{"compound": "ZnCo₂Sc₂", "space_group": "Immm, orthorhombic", "method": "DFT-PBEsol", "V/N [Å3/atom]": 15.1}
{"compound": "Y2S2Se", "space_group": "C2", "method": "DFT-r2SCAN", "V/N [Å3/atom]": 27.3}
{"compound": "HfSnS2Se2", "space_group": "P-3m1", "method": "rev-vdW-DF2", "V/N [Å3/atom]": 23.8}
{"compound": "In₂Cu₄TiSc", "space_group": "I4mm, tetragonal", "method": "DFT-PBEsol", "V/N [Å3/atom]": 15.6}